Simulation summary

The (010) facet of Si2 Ta1 Ti1 (Cmmm) (d_slab = 11.1 Å) was studied in MACE-MPA-0 (machine-learned potential), where its γ_surf equals 1.3 J/m2.
The (100) facet of Pd1 Pt1 Si2 (Pmn2_1) (d_slab = 3.6 Å) was studied in PET-OMat-S (machine-learned potential), where its γ_surf equals 1.1 J/m2.
The (101) facet of tetragonal thallium monoselenide (d_slab = 5.4 Å) was studied in DFT-PBE, where its γ_surf equals 0.1 J/m2.
The (11-20) facet of Cr1 Mn1 Te2 (P-3m1) (d_slab = 8.2 Å) was studied in PET-OMat-S (machine-learned potential), where its γ_surf equals 0.4 J/m2.
Within DFT-PBEsol, the (11-20) surface of HgAs2O6 (P-31m) (5.0 Å film) (remark: doubtful: it includes the strain energy of another functional's geometry) is found to have a γ_surf of 0.7 J/m2.
The (010) facet of Al1 Ga2 In1 P4 (Cm) (d_slab = 9.8 Å) was studied in PET-OMat-S (machine-learned potential), where its γ_surf equals 0.6 J/m2.
Within revPBE, the (100) facet of zirconia (P4_2/nmc) (d_slab = 3.6 Å) (remark: doubtful: it includes the strain energy of another functional's geometry) is found to have a γ_surf of 0.6 J/m2. Experiment gives ZrO2 (tetragonal, P42/nmc) a mean surface energy of 0.9 J/m² (nanostructure, surface enthalpy, nanocrystalline samples, area from XRD crystallite size, oxide melt solution calorimetry).
Within DFT-PBE, the (11-20) facet of ordered Cd0.5Hg0.5Te (R3m) (d_slab = 4.7 Å) is found to have a γ_surf of 0.1 J/m2.